DFT results

According to r2SCAN+rVV10, Bi4Al4Sc in Pm has a ρ_calc of 7.15 g/cm^3, a formation energy ΔE_cp relative to the most competing phases of 64 meV atom⁻¹, a cohesive energy of the solid of 3.42 eV per atom and a total DOS at the Fermi energy of 0.29 per eV per atom.

According to r2SCAN, IrScB in C2/m (treated as non-magnetic) has a ρ_calc of 10.21 g/cm^3, a cohesive energy of the solid of 6.61 eV per atom and a total DOS at the Fermi energy of 0.397 per eV per atom.

At the r2SCAN+U level, Cu2ZnMnAs2O8 in P2_1/m shows a ρ_calc of 5.21 g/cm^3 and a formation energy ΔE_cp relative to the most competing phases of 66 meV atom⁻¹.

According to r2SCAN, Y4B3 in Pmmm has a ρ_calc of 4.59 g/cm^3, a formation energy ΔE_cp relative to the most competing phases of 29 meV atom⁻¹, a cohesive energy of the solid of 5.38 eV per atom and a total DOS at the Fermi energy of 0.55 per eV per atom.

According to r2SCAN, YCuO2 in P4/mmm has a ρ_calc of 6.50 g/cm^3, a formation energy ΔE_cp relative to the most competing phases of 400 meV atom⁻¹, a cohesive energy of the solid of 5.64 eV per atom and a total DOS at the Fermi energy of 0.22 per eV per atom.

At the r2SCAN level, TiPt6In in Fm-3m shows a ρ_calc of 17.66 g/cm^3, a formation energy ΔE_cp relative to the most competing phases of 55 meV atom⁻¹ and a total DOS at the Fermi energy of 0.47 per eV per atom.

According to r2SCAN, BiYO4 in P2_1/c has a ρ_calc of 7.00 g/cm^3, a formation energy ΔE_cp relative to the most competing phases of 45 meV atom⁻¹ and a cohesive energy of the solid of 5.12 eV per atom.

According to r2SCAN, CsCl-type PdCa has a ρ_calc of 5.65 g/cm^3, a cohesive energy of the solid of 3.75 eV per atom and a total DOS at the Fermi energy of 0.325 per eV per atom.

According to r2SCAN+rVV10, SnCoNiCuS4 in P2 has a ρ_calc of 4.74 g/cm^3, a formation energy ΔE_cp relative to the most competing phases of 69 meV atom⁻¹ and a cohesive energy of the solid of 4.16 eV per atom.

According to r2SCAN, antifluorite lithium sulphide has a ρ_calc of 1.66 g/cm^3, a formation energy ΔE_cp relative to the most competing phases of -789 meV atom⁻¹ and a cohesive energy of the solid of 3.55 eV per atom. In experiments on Li2S (Fm-3m), the density is 1.66 g/cm³ (given as specific gravity) and the cohesive energy is 247.9 kcal/mol (experimental atomization energy per formula unit).

At the r2SCAN+rVV10 level, Al3CdSb5 in P1 shows a ρ_calc of 5.49 g/cm^3, a formation energy ΔE_cp relative to the most competing phases of 162 meV atom⁻¹, a cohesive energy of the solid of 2.96 eV per atom and a total DOS at the Fermi energy of 0.11 per eV per atom.

According to r2SCAN+rVV10, Ba2YBiO6 in C2/m has a ρ_calc of 7.07 g/cm^3, a formation energy ΔE_cp relative to the most competing phases of -99 meV atom⁻¹ and a cohesive energy of the solid of 5.59 eV per atom.

At the r2SCAN+rVV10 level, PdZrF8 in P42/m shows a ρ_calc of 3.62 g/cm^3 and a cohesive energy of the solid of 4.39 eV per atom.

At the r2SCAN+U level, Mn2Y2O5 in Pnma shows a ρ_calc of 5.10 g/cm^3 and a formation energy ΔE_cp relative to the most competing phases of 95 meV atom⁻¹.

According to r2SCAN, BaGeO2 in P-1 has a ρ_calc of 5.44 g/cm^3.

At the r2SCAN level, HgAs2S4 in P1 shows a ρ_calc of 4.37 g/cm^3, a formation energy ΔE_cp relative to the most competing phases of 30 meV atom⁻¹ and a cohesive energy of the solid of 2.72 eV per atom.

At the r2SCAN+rVV10 level, CdNa2OF2 in I4/mmm shows a ρ_calc of 4.76 g/cm^3, a formation energy ΔE_cp relative to the most competing phases of 40 meV atom⁻¹ and a cohesive energy of the solid of 3.76 eV per atom.

According to r2SCAN, BaY3Si2 in P-1 has a ρ_calc of 4.04 g/cm^3, a formation energy ΔE_cp relative to the most competing phases of 47 meV atom⁻¹, a cohesive energy of the solid of 4.58 eV per atom and a total DOS at the Fermi energy of 0.40 per eV per atom.

According to r2SCAN, GaCo4Ge3 in R3 has a ρ_calc of 8.87 g/cm^3, a formation energy ΔE_cp relative to the most competing phases of 39 meV atom⁻¹, a cohesive energy of the solid of 4.26 eV per atom and a total DOS at the Fermi energy of 0.19 per eV per atom.

At the r2SCAN level, TaHf2C in P-1 shows a ρ_calc of 13.60 g/cm^3, a formation energy ΔE_cp relative to the most competing phases of 51 meV atom⁻¹, a cohesive energy of the solid of 7.61 eV per atom and a total DOS at the Fermi energy of 0.65 per eV per atom.

According to r2SCAN, Ir5Ta2Si in P4/mbm (treated as non-magnetic) has a ρ_calc of 18.77 g/cm^3, a cohesive energy of the solid of 7.67 eV per atom and a total DOS at the Fermi energy of 0.374 per eV per atom.

At the r2SCAN+rVV10 level, GeSb2Se7 in P21/c shows a ρ_calc of 5.04 g/cm^3, a formation energy ΔE_cp relative to the most competing phases of 23 meV atom⁻¹ and a cohesive energy of the solid of 3.07 eV per atom.

According to r2SCAN+rVV10, CrPS4 in C2/m has a ρ_calc of 2.89 g/cm^3, a formation energy ΔE_cp relative to the most competing phases of -61 meV atom⁻¹ and a cohesive energy of the solid of 3.89 eV per atom. Experimentally, CrPS4 (C2) has a density of 2.88 g/cm³ (directly measured density).

At the r2SCAN level, AuCo3 in P6_3/mmc shows a ρ_calc of 12.34 g/cm^3, a formation energy ΔE_cp relative to the most competing phases of 106 meV atom⁻¹, a cohesive energy of the solid of 4.29 eV per atom and a total DOS at the Fermi energy of 0.64 per eV per atom.